Computed values

Σ3 (111) twin boundary in molybdenum with carbon replacing the host atom at the spacious site / r²SCAN (CP2K, on a learned potential's structure, mesh ang: 28, transmission mesh ang: 130) / resistance-area product: 1.178 fΩ m²
Σ9(114) W with Cl_i at GB site 1 / r²SCAN (our DFT code, on a learned potential's structure, mesh ang: 28, transmission mesh ang: 130) / resistance-area product: 1.863 fΩ m²
a Σ5 twist (100) grain boundary in Cu with O in hole 1 / LDA (CP2K, on a learned potential's structure) / resistance-area product: 0.466 fΩ m²
Cu Σ9(114) grain boundary / LDA (SIESTA, unrelaxed, basis: single-ζ polarised, mesh ang: 24, reach ang: 9, transmission mesh ang: 90) / resistance-area product: 0.114 fΩ m²
Ru(11-24) GB with C_i at site 3 / LDA (SIESTA, on a learned potential's structure, single-ζ) / resistance-area product: 0.62 fΩ m²
Ir Σ11(113) grain boundary with Si substituted at the tight site / r²SCAN (our DFT code, on a learned potential's structure, cutoff ev: 500, lead ang: 28, mesh ang: 28, transmission mesh ang: 130) / resistance-area product: 1.085 fΩ m²
(10-11)-plane grain boundary in elemental Ru / LDA (CP2K, unrelaxed, basis: double-ζ polarised, f shell: True, grid ry: 600, mesh ang: 40, reach ang: 12, transmission mesh ang: 220) / resistance-area product: 0.288 fΩ m²
a Σ5(310) grain boundary in Mo with S in hole 1 and S in hole 2 / LDA (CP2K, on a learned potential's structure, f shell: True, grid ry: 600, mesh ang: 28, transmission mesh ang: 130) / resistance-area product: 1.766 fΩ m²